Computed values

HfPt (Cmcm), on the lattice of TiPt by optB88-vdW => average DOS within approximately ±0.2 eV of the Fermi level 0.597 states/eV per atom, mean Fermi velocity ⟨v_F⟩ 3.906 10⁵ m/s
monoclinic Ge3Si6C (Cm) by r2SCAN+rVV10 => E_f 0.19 eV/atom
tetragonal TaOsRh2 (P4/mmm) by MACE-MPA-0 (machine-learned potential) => E_f -0.43 eV/atom
tetragonal Li2InAlSe4 (I-42m) by r2SCAN => E_f -1.15 eV/atom
orthorhombic In3AlAs3Sb (Pmm2) by BEEF-vdW => softest optical mode frequency at q = 0 (negative if unstable) 35.45 cm⁻¹
tetragonal WTi2Pt (P4/mmm) by PET-OMAD-S (machine-learned potential) => volume per atom 15.2 Å³/atom
LaNiCu2 (R3m) by BLYP => average DOS within approximately ±0.2 eV of the Fermi level 0.570 states/eV per atom, mean Fermi velocity ⟨v_F⟩ 3.608 10⁵ m/s
monoclinic SrH4O2Br2 (C2/m) by MACE-MPA-0 (machine-learned potential) (remark: doubtful: it relaxed to a cell whose proportions differ from the given one's by over 8%) => polycrystalline shear modulus in the Voigt-Reuss-Hill approximation 5.07 GPa, Hill Young's modulus E_H 13.84 GPa, Voigt-Reuss-Hill Poisson ratio ν_VRH 0.366, longitudinal sound speed in the polycrystalline material 3.106 km s⁻¹, S-wave velocity of the polycrystalline material 1.430 km s⁻¹, Debye temperature from elastic constants 173.6 K
tetragonal In7NP6 (I-4m2) by PBEsol => polycrystalline shear modulus in the Voigt-Reuss-Hill approximation 33.05 GPa, Hill Young's modulus E_H 86.10 GPa, C11 126.3 GPa, C12 36.48 GPa, C13 58.21 GPa
L12 HfPt3 (Pm-3m) by HSE06 => largest normal-mode wavenumber at the simulation cell's Brillouin-zone center 191.3 cm⁻¹
W6Ge2P (P-62m) by TPSS (remark: doubtful: it includes the strain energy of another functional's geometry) => E_f 0.10 eV/atom
orthorhombic CaAg2GeS4 (I222), +0.75% uniaxial strain along [100] by PBEsol => volume per atom 21.0 Å³/atom